First-principles data

crystal	case	theory	remark	Hf 4f7/2 relative binding energy (substrate line set to zero) [eV]
clean ($\bar{1}$11)-oriented monoclinic HfO$_{2}$ surface	surface Hf atom (bonded to 6 O, and to F of the adsorbate; 0.8 Å below the adsorbate-free surface's top heavy atom) beside intact adsorbed MoF6, areal coverage of 0.76 per square nanometer	PBEsol ΔSCF on r2SCAN+rVV10 geometries	its lab check passed, but had no case like this; at best metastable, as a reacted form is lower; less sure for a transition metal in a compound	-0.04